DFT results

Calculations on Al_{Zn} (site 1 of 2) in Zn2MgTe3 in P21, No. 4 (1/8 substitution) with r²SCAN+D4+SOC (remark: doubtful: it includes the strain energy of another functional's geometry) yield a substitution energy of 1.53 eV.

Calculations on Ni substituting for Zn (next to 4 Ag and 8 Zn) in Ag4Zn5 in I4/mmm (1 in 15) with r²SCAN+rVV10 yield a substitution energy of 0.18 eV.

With TM, we obtain for In_{Pt} (next to 3 Se and 3 Te) in ordered PtSe1.2Te0.8 in P-3m1, No. 164 (1/20 substitution) (remark: doubtful: it includes the strain energy of another functional's geometry) a substitution energy of 0.01 eV.

With SevenNet-l3i5+D3(BJ) (machine-learned potential), we obtain for Be_{Te} (6-fold site) in β-arsenic(III) telluride in R-3m, No. 166 (1/21 substitution) a substitution energy of 1.24 eV.

With WC, we obtain for Pb_{In} in Al2InAs3 in Cc, No. 9 (1/8 substitution) (remark: doubtful: it includes the strain energy of another functional's geometry) a substitution energy of 1.27 eV.

With DFT (PBEsol), we obtain for Zn substituting for B in BaSb2B2O7 in R32 (1 in 6) a substitution energy of 4.23 eV.

With hybrid DFT (HSE06), we obtain for Mn_{Nb} in CuAu-type IrNb (1/16 substitution) a substitution energy of 1.84 eV.

Calculations on Bi_{Te} in ordered GaTe0.25Se0.75 in Pmn21, No. 31 (1/4 substitution) with rVV10 (remark: doubtful) yield a substitution energy of 1.25 eV.

With hybrid DFT (HSE06), we obtain for Ag substituting for Ir in Mg2Ir2Si in C2/m (1 in 12) a substitution energy of 2.26 eV.

Calculations on In_{Ti} in vacancy-ordered double perovskite rubidium hexabromotitanate(IV) (1/4 substitution) with DFT-LDA (remark: doubtful: it includes the strain energy of another functional's geometry) yield a substitution energy of 3.26 eV.

Calculations on Sc_{Mg} (site 3 of 3) in Mg5P8 in C2/m, No. 12 (1/10 substitution) with DFT (PBEsol) yield a substitution energy of -1.17 eV.

With DFT (PBEsol), we obtain for Au_{Hg} in HgCr2Se4 (mercury chromium selenide) in I41/amd, No. 141 (1/4 substitution) a substitution energy of 0.48 eV.

Calculations on Bi_{Sb} (site 2 of 2) in ordered InP0.5Sb0.5 in P1, No. 1 (1/9 substitution) with rMS-RPBEl (remark: doubtful: it includes the strain energy of another functional's geometry) yield a substitution energy of 0.31 eV.

With DFT (PBEsol), we obtain for O_{N} in AlZr4N2 in Cmcm, No. 63 (1/8 substitution) (remark: doubtful: it relaxed to a cell whose proportions differ from the given one's by over 8%) a substitution energy of -1.48 eV.

With DFT-LDA, we obtain for Ga substituting for Sn (site 2 of 2) in Sn3Si5 in P-4m2 (1 in 12) (remark: doubtful: it includes the strain energy of another functional's geometry) a substitution energy of 0.01 eV.

Calculations on Pb_{Bi} in Bi6In8Mg in R-3, No. 148 (1/12 substitution) with MACE-MPA-0 (machine-learned potential) yield a substitution energy of 0.20 eV.

Calculations on Cr_{Mn} in RhMn4Ta in F-43m, No. 216 (1/16 substitution) with SevenNet-0 (machine-learned potential) yield a substitution energy of 0.00 eV.

With MACE-MPA-0 (machine-learned potential), we obtain for Ir_{In} in TiAl3-type InPd3 in I4/mmm, No. 139 (1/8 substitution) a substitution energy of 2.39 eV.

Calculations on P substituting for Te (next to 1 Al) in LaAlTe2 in Pm (1 in 12) with r²SCAN+D4+SOC yield a substitution energy of 0.83 eV.

Calculations on Ca_{Ta} in MoTaN in P4/nmm, No. 129 (1/8 substitution) with optB88-vdW (remark: doubtful: it includes the strain energy of another functional's geometry) yield a substitution energy of -0.02 eV.

Calculations on Ru_{Co} in a sheet of CoO2 (cobalt dioxide) (1/12 substitution) with DFT (r2SCAN) yield a substitution energy of -0.38 eV.

With DFT (r2SCAN), we obtain for W substituting for Sc (5-fold site) in Sc8Ru2Al in Cm (1 in 24) a substitution energy of 1.94 eV.

Calculations on P substituting for Se (site 4 of 7) in Hf2Zr3Se7Te3 in P1 (1 in 14) with PET-OMat-S (machine-learned potential) (remark: doubtful: it includes the strain energy of another functional's geometry) yield a substitution energy of 1.55 eV.

With r²SCAN+rVV10, we obtain for Sb substituting for As in GeAs2Te4 in R-3m (1 in 8) a substitution energy of -0.25 eV.

Calculations on Ru_{Mn} in G-phase Al12Mn (1/4 substitution) with DFT (r2SCAN) yield a substitution energy of -1.57 eV.

Calculations on O_{N} (site 8 of 8) in ordered In0.5Ga0.5N in Cm, No. 8 (1/16 substitution) with DFT (PBEsol) yield a substitution energy of -1.72 eV.

With r²SCAN+SOC, we obtain for Ta_{Rh} in CsCl-type InRh (1/16 substitution) (remark: doubtful: it includes the strain energy of another functional's geometry) a substitution energy of 2.59 eV.

With DFT (r2SCAN), we obtain for Cd_{Al} in a sheet of Al2MgSe4 (1/8 substitution) a substitution energy of 1.63 eV.

With DFT (r2SCAN), we obtain for Si_{In} (next to 4 P) in In4NP3 in Amm2, No. 38 (1/16 substitution) a substitution energy of -0.69 eV.

With BEEF-vdW, we obtain for Au substituting for Co in Fe4CoAl5 in P4/mmm (1 in 4) (remark: doubtful: it includes the strain energy of another functional's geometry) a substitution energy of 0.89 eV.

Calculations on Li_{Ag} (site 1 of 7) in In2Ag7Au3 in P3m1, No. 156 (1/28 substitution) with DFT (r2SCAN) yield a substitution energy of -0.76 eV.

Calculations on Sb substituting for Te (site 1 of 3) in TiPt2Se3Te3 in P3m1 (1 in 12) with BEEF-vdW (remark: doubtful: it includes the strain energy of another functional's geometry) yield a substitution energy of 0.11 eV.